Computed values

We ran DD-RSH-CAM on Cu on Ga's site in GaAl3P4 (space group P-43m) (an ordered alloy) and found that its r_min(Cu–P), charge state q = 0 is 2.34 Å, its displacement of Cu from the lattice site in charge state 0 is 0.17 Å, its r_min(Cu–P), charge state q = -1 is 2.38 Å, its displacement of Cu from the lattice site in charge state -1 is 0.00 Å, its r_min(Cu–P), charge state q = -2 is 2.34 Å and its displacement of Cu from the lattice site in charge state -2 is 0.01 Å.